Computed values

* amorphous Al2O3 with 7.2 OH/nm², reaction [C2H2N3]* + Mo(CO)6 → [C2H2N3]Mo(CO)5* + CO at a full inhibitor layer of 1,2,4-triazole (bound by triazole + OH* → C2H2N3* + H2O; 2.7 per nm²), 1.11 nm² surface unit cell: ωB97M-V//r²SCAN+rVV10 (remark: not checked against measurements; an unconfirmed saddle; one patch of a glass that a learned potential made; the slab has a lower form) TS energy relative to separated reactants 0.87 eV, activation energy Ea referenced to the adsorbed state 1.75 eV